Computed values

According to DFT-r2SCAN, ScZr2Al (I-4m2) has a shear modulus G of 49.4 GPa, an elastic modulus (E) of 125 GPa, a Poisson coefficient of 0.26, a crystal density of 5.00 g/cm³, a bulk modulus (K) of 87.5 GPa and an A_U of 0.62.

According to DFT-r2SCAN, ordered Cd0.5Zn0.5S (Pna21) has a shear modulus G of 24.4 GPa, an elastic modulus (E) of 65.5 GPa, a Poisson coefficient of 0.34, a crystal density of 4.51 g/cm³, a bulk modulus (K) of 68.7 GPa and an A_U of 0.19.

According to DFT-r2SCAN, Y3ScS6 (P21/m) has a shear modulus G of 39.6 GPa, an elastic modulus (E) of 102 GPa, a Poisson coefficient of 0.29, a crystal density of 3.77 g/cm³, a bulk modulus (K) of 80.0 GPa and an A_U of 0.20.

At the r2SCAN+U level, TlMo6O17 (P-3m1) shows a shear modulus G of 39.4 GPa, an elastic modulus (E) of 98.3 GPa, a Poisson coefficient of 0.25, a crystal density of 4.65 g/cm³, a bulk modulus (K) of 56.4 GPa and an A_U of 0.96.

At the DFT-r2SCAN level, Ca4Cu2Al3 (C2/m) shows a shear modulus G of 21.7 GPa, an elastic modulus (E) of 54.1 GPa, a Poisson coefficient of 0.25, a crystal density of 2.83 g/cm³, a bulk modulus (K) of 32.8 GPa and an A_U of 1.3.

At the DFT-r2SCAN level, HfAsP (P4/nmm) shows a shear modulus G of 56.1 GPa, an elastic modulus (E) of 147 GPa, a Poisson coefficient of 0.31, a crystal density of 9.02 g/cm³, a bulk modulus (K) of 128 GPa and an A_U of 1.4.

At the DFT-r2SCAN level, Pt2SnSb (Pmma) shows a shear modulus G of 42.2 GPa, an elastic modulus (E) of 115 GPa, a Poisson coefficient of 0.36, a crystal density of 12.7 g/cm³, a bulk modulus (K) of 140 GPa and an A_U of 0.63.

According to DFT-r2SCAN, BaFe2C2 (I4/mmm) has a shear modulus G of 63.6 GPa, an elastic modulus (E) of 157 GPa, a Poisson coefficient of 0.24, a crystal density of 6.41 g/cm³, a bulk modulus (K) of 97.9 GPa and an A_U of 1.7.